Task: estimate the optPBE-vdW result for a S(Se) center (next to 1 Mo and 2 Ti) in a sheet of MoZrTi2Se8 (1 out of 16) (remark: doubtful: it includes the strain energy of another functional's geometry).
Answer: substitution energy -0.47 eV

Q: What does DFT (r2SCAN) give for a (101)-oriented surface of Al5AuRu4 [P4/mmm, No. 123] (8.9 Å thick layer)?
A: The density of states within about 0.2 eV of the Fermi level is 0.530 states/eV per atom.

Q: What does v2-sregTM give for a neutral Al(Ti) center in AlPt2TiSr [I-4m2, No. 119] (calculated in a cell of 25 atoms)?
A: The density of states within about 0.4 eV of the Fermi level is 0.761 states/eV per atom.

Q: What does DFT (LDA) give for Zn substituting for Ga (site 4 of 5) in InGa5As3Sb3 [P1] (1 in 20) (remark: doubtful)?
A: The substitution energy is 0.42 eV.